DFT results

Task: estimate the r2SCAN result for monoclinic BaAg$_{2}$TiSSe$_{3}$ (Cm).
Answer: hole mass (harmonic mean over directions) 0.382 m_e and median energy of the optical transitions 3.849 eV

Q: What does mBJ give for rhombohedral ordered Sn$_{0.5}$Si$_{0.5}$O$_{2}$ (R3m) (remark: doubtful)?
A: The hole mass (harmonic mean over directions) is 4.292 m_e.

Q: What does GLLB-SC give for cubic NaAg$_{2}$AlF$_{6}$ (Fm-3m) (remark: doubtful)?
A: The hole mass (harmonic mean over directions) is 3.491 m_e.

Task: estimate the r2SCAN result for rhombohedral LaYScAlO$_{6}$ (R3) (remark: doubtful).
Answer: hole mass (harmonic mean over directions) 1.087 m_e

Task: estimate the GLLB-SC result for tetragonal Al$_{2}$SSe$_{2}$ (I4$_{1}$md) (under 2 GPa pressure).
Answer: hole mass (harmonic mean over directions) 0.511 m_e

Q: What does r2SCAN give for Cu2HgSiTe4 (Pmn21)?
A: The hole mass (harmonic mean over directions) is 0.195 m_e.

Q: What does r2SCAN give for Li2CdTe2 (P21/m) (at 1 GPa) (remark: doubtful)?
A: The hole mass (harmonic mean over directions) is 0.445 m_e.

Q: What does PBEsol give for orthorhombic RbHg$_{2}$ScTe$_{4}$ (I222)?
A: The hole mass (harmonic mean over directions) is 1.162 m_e.

Q: What does PBEsol give for monoclinic InNbO$_{4}$ (P2/c) (under uniaxial strain of +1.6% in the [100] direction)?
A: The hole mass (harmonic mean over directions) is 1.914 m_e, the energy relative to the unstrained cell is 1.246 meV/atom and the uniaxial stress, positive in tension is 2.221 GPa.

Task: estimate the PBEsol result for orthorhombic Mg$_{3}$HgTeSe$_{3}$ (Ima2).
Answer: hole mass (harmonic mean over directions) 0.423 m_e and energy relative to the R3m order 2.598 meV/atom

Task: estimate the PBEsol result for tetragonal BaSr$_{2}$AlO$_{4}$F (I4/mcm) ((110) in-plane biaxial strain of -2.4%, no out-of-plane cell relaxation).
Answer: hole mass (harmonic mean over directions) 1.737 m_e, energy relative to the unstrained cell 13.67 meV/atom and mean in-plane stress, positive in tension -6.655 GPa

Q: What does TASK give for tetragonal InAl$_{4}$As$_{4}$Sb (I-4m2) (under biaxial strain of +1.6% in the (001) plane)?
A: The hole mass (harmonic mean over directions) is 0.272 m_e.

Task: estimate the PBEsol result for rhombohedral Ni$_{2}$CrTaO$_{6}$ (R3).
Answer: hole mass (harmonic mean over directions) 3.623 m_e and largest spin moment on one atom 2.331 μB

Task: estimate the HSE06 result for tetragonal Ca$_{2}$Sr$_{2}$SiGe (P-4m2) (remark: doubtful).
Answer: hole mass (harmonic mean over directions) 0.641 m_e

Q: What does HSE06 give for pyrite-type SiN$_{2}$ (under uniaxial strain of +2.4% in the [001] direction) (remark: doubtful)?
A: The hole mass (harmonic mean over directions) is 0.664 m_e.

Task: estimate the PBEsol result for monoclinic SrPb$_{5}$Te$_{6}$ (C2/m).
Answer: hole mass (harmonic mean over directions) 0.185 m_e

Task: estimate the r²SCAN+D3(BJ) result for tetragonal BiOBr.
Answer: hole mass (harmonic mean over directions) 0.987 m_e and median energy of the optical transitions 5.902 eV

Task: estimate the rVV10 result for C7H5N (Pc) (remark: doubtful).
Answer: hole mass (harmonic mean over directions) 7.691 m_e

Task: estimate the SCAN result for cubic Xe (Im-3m) (remark: doubtful).
Answer: hole mass (harmonic mean over directions) 2.092 m_e

Task: estimate the r2SCAN result for monoclinic Ba$_{2}$MnP$_{2}$O$_{8}$ (C2/m) (under biaxial strain of +1.6% in the (001) plane) (remark: doubtful).
Answer: hole mass (harmonic mean over directions) 1.928 m_e

Q: What does r2SCAN give for TiSi2O6 (C2) (+1.8% shear strain between [001] and [010])?
A: The hole mass (harmonic mean over directions) is 2.658 m_e, the energy relative to the unstrained cell is 0.317 meV/atom and the shear stress is 0.409 GPa.

Q: What does r2SCAN give for cubic YGaO$_{3}$ (Pm-3m)?
A: The hole mass (harmonic mean over directions) is 0.820 m_e.

Task: estimate the HLE16 result for cubic Cs$_{2}$ThCl$_{6}$ (Fm-3m) (remark: doubtful).
Answer: hole mass (harmonic mean over directions) 3.867 m_e

Task: estimate the LDA result for tetragonal Pb$_{2}$ZrHfO$_{6}$ (P4mm).
Answer: hole mass (harmonic mean over directions) 0.538 m_e